DFT results

Q: What does LAK on r2SCAN geometries give for an O atom (bonded to 2 In and 1 Ga; to 2 In, 1 Ga and 1 Zn without the defect; 3.22 Å from the defect) at an O vacancy holding one H (charge +1; as H on metal; the missing O was bonded to 1 In and 3 Zn; nearest metals Zn at 1.9 Å, Zn at 2.3 Å, In at 2.6 Å, Zn at 2.9 Å and Ga at 3.2 Å) in a-InGaZnO4 (cooling rate 270 K/ps) (remark: such values missed their lab check; a learned potential made the glass; includes a lasting rearrangement of the glass)?
A: The ¹⁷O quadrupolar coupling constant C_Q is 2.29 MHz.